DFT results

iridium in Fm-3m, solute element Ag at the (111)-oriented free surface, unreconstructed, with the B step (close-packed, with a triangular microfacet), on the vicinal (332) surface with terraces 12.5 Å wide, one Ag per 8.1 Å of step | r2SCAN+rVV10 on rescaled PBEsol geometries (remark: this method missed its lab check) | energy gain on moving from the preferred terrace site to the preferred step site (positive if more stable at the step) 0.51 eV | ΔE_step per unit step length (Ag, terrace → step) -62 meV/Å | base-10 logarithm of the occupation of the most favourable step site relative to the most favourable terrace site (dilute Boltzmann approximation, 25 °C) 8.6 | base-10 logarithm of the occupation of the most favourable step site relative to the most favourable terrace site (dilute Boltzmann approximation, 200 °C) 5.4 | base-10 logarithm of the occupation of the most favourable step site relative to the most favourable terrace site (dilute Boltzmann approximation, 400 °C) 3.8